Computed values

| Compound | Symmetry | Case | Functional | Remark | Principal component of A(⁶⁷Zn) with the smallest absolute value [MHz] | Zinc-67 hyperfine interaction along the principal axis of intermediate coupling strength [MHz] | Largest-magnitude principal value of the ⁶⁷Zn hyperfine tensor [MHz] |
|---|---|---|---|---|---|---|---|
| wurtzite OZn | - | N-Li pair (N_O–Li_Zn), charge -1, spin 1/2, about C3v symmetry, nucleus: Zn with 1 N at 1.93 Å and 3 O at 1.98 to 2.02 Å, 1.93 Å from the atom with the most spin, mean of 3 alike | hybrid DFT (HSE06) | the isotropic part lacks core polarization | -22.1 | -24.6 | -30.3 |
| alpha-Al2O3 | R-3c | C on Al's site next to Zn on Al's site, charge +2, spin 1, about C1 symmetry, nucleus: Zn with 5 O at 1.92 to 2.12 Å, part of the defect, 1.96 Å from the atom with the most spin | hybrid DFT (HSE06) | the isotropic part lacks core polarization | -5.31 | -9.91 | -11.0 |